Simulation summary

## hydroxylated (-111) surface of monoclinic HfO2 (2.3 terminal OH/nm², 2.3 bridging OH/nm², 2.3 H2O/nm²), Br atom (bonded to Hf of the surface; accepting 2 H bonds from O) of reacted HBr (split into Br (on Hf) and H (on O)), adsorption density 0.76 nm⁻²
PBEsol ΔSCF on r2SCAN+rVV10 geometries results
remark: not checked against measurements; other products may be lower
EB(Br 3d5/2) − EB(Br 3d5/2, Br bonded to H in HBr gas): -3.98 eV

## (101) facet of SiO2 in the α-cristobalite phase capped with 4.9 NH2 per nm², Br atom (no bond to the surface; accepting 2 H bonds from N) of reacted HBr (split into Br (with no bond to the surface) and H (on N)), adsorption density 0.61 nm⁻²
r2SCAN ΔSCF on r2SCAN+rVV10 geometries results
remark: not checked against measurements; one of several forms of this termination; the surface is metastable, as it has a lower form; other products may be lower
EB(Br 3d5/2) − EB(Br 3d5/2, Br bonded to H in HBr gas): -5.92 eV
Br 3d5/2 CLS in the initial-state approximation, relative to Br bonded to H in isolated HBr molecules: -4.18 eV
core-hole screening part of the Br 3d5/2 CLS relative to Br bonded to H in an isolated HBr molecule: -1.74 eV